formula & case & functional & remark & reaction energy of filling the O vacancy (negative if favourable) (from ½N2, charge 0 when empty and -1 when filled, Fermi level at the conduction band minimum) [eV] & reaction energy of filling the O vacancy (negative if favourable) (from ½N2, charge +2 when empty and -1 when filled, Fermi level at the conduction band minimum) [eV] \\
\hline
O-site N dopant in a-InGaZnO$_{4}$ (270 K/ps quench) & site-averaged & HISS & a learned potential made the glass; not checked against measurements, and a related check on crystals missed; the sites that gave a value needn't be typical & -0.48 & -1.20 \\